compound & space group & case & theory & remark & result \\
\hline
isolated Sr⁰–Pd⁰ atom pair & - & lowest electronic state found, relative to the separated-atom limit & scalar-relativistic Hartree-Fock & not checked against measurements & interaction energy (0.3 Å apart) 10462.7 eV; interaction energy (0.35 Å apart) 7112.6 eV; interaction energy (0.4 Å apart) 5053.5 eV; interaction energy (0.45 Å apart) 3546.6 eV; interaction energy (0.5 Å apart) 2557.6 eV; interaction energy (0.6 Å apart) 1445.3 eV \\
orthorhombic Pd3B & Pnma & geometry optimized at the r²SCAN level, axis convention c < a < b & LAK + Boltzmann transport with a constant relaxation time & the same calculation in r2SCAN missed its lab check on Hall coefficients for a constant mean free path & ordinary weak-field Hall coefficient at 295 K (negative if electron-like) (field along a) 0.376 ×10⁻¹⁰ m³/C; ordinary weak-field Hall coefficient at 295 K (negative if electron-like) (field along b) 0.478 ×10⁻¹⁰ m³/C; ordinary weak-field Hall coefficient at 295 K (negative if electron-like) (field along c) -4.48 ×10⁻¹⁰ m³/C; ordinary weak-field Hall coefficient at 295 K (negative if electron-like) (averaged over directions) -1.21 ×10⁻¹⁰ m³/C \\
Y in place of Hf at the 180° domain wall on (010) in polar orthorhombic (Pca21) Hf0.5Zr0.5O2 & - & with the tetragonal pattern kept and the polar layers in register, cations ordered in planes that alternate along c, at +1% biaxial strain across the polar axis, charge -1, defect at (0, 0, 0) of the non-polar parent's cell, one defect per 53 Å² of wall, wall moving with oxygen staying in its cation tetrahedron & LDA on r2SCAN+rVV10 geometries & not checked against measurements & barrier for the same area of wall without the defect 0.138 eV \\
an extra Ga atom in phosphosilicate glass with one P to eight Si & - & mean over cells' lowest sites & HSE06 on r2SCAN geometries & not checked against measurements; the glass is a bond-switching model & transition level above valence band (+3/+1) 1.60 eV; transition level above valence band (+1/0) 5.61 eV \\
clean (100) surface of ZrN & - & etch step HF(g) → F (on 1 Zr) + H (on 1 N) (HF splitting its H-F bond, starting over Zr and N), 1.36 nm² supercell & RPBE//r2SCAN+rVV10 & not checked against measurements; its electronic state is in doubt & reaction energy (from the separated reactants to the product) -1.21 eV \\
fluorine substituting for oxygen in amorphous indium gallium zinc oxide (In:Ga:Zn = 10:1:1) & - & site-averaged, EF at the CBM, relative to ½F2 and ½O2 & HSE06 (relaxed in HSE06) & a learned potential made the glass; not checked against measurements; some sites trap no further electrons & formation energy (charge +1) -1.36 eV \\
gaseous ZrCpF3 & - & name: (cyclopentadienyl)trifluorozirconium & ωB97M-V without VV10//ωB97X-D3(BJ) & not checked against measurements & mean static electronic polarizability 12.7 Å³ \\
adlayer of EtCp on Co/Si-terminated CoSi(100) & - & supercell area of 1.17 nm² & rev-vdW-DF2 & not checked against measurements & mean formation energy per adsorbate (0.9 per nm², against CH4(g) and H2(g)) 5.58 eV; mean formation energy per adsorbate (1.7 per nm², against CH4(g) and H2(g)) 5.59 eV; mean formation energy per adsorbate (2.6 per nm², against CH4(g) and H2(g)) 5.99 eV; mean formation energy per adsorbate (3.4 per nm², against CH4(g) and H2(g)) 6.17 eV; mean formation energy per adsorbate (4.3 per nm², against CH4(g) and H2(g)) 6.55 eV; mean formation energy per adsorbate (5.1 per nm², against CH4(g) and H2(g)) 6.87 eV \\